First-principles data

With r²SCAN, we obtain for Cu$_4$MnTe$_4$ in C2/m (remark: the magnetic order is undecided) a maximum magnetic moment on an individual atom of 4.33 μB, a μ_0M_s of 0.24 T, an unsigned degree of spin polarisation at E$_F$ of 23 % and a magnetic energy difference ΔE = E$_{other}$ − E$_{FM}$ (lowest-energy other order) of 5 meV per magnetic atom.
Calculations on Ta5Te2 in I4/mmm with r2SCAN+rVV10 yield a ΔH$_f$ of -0.22 eV/atom.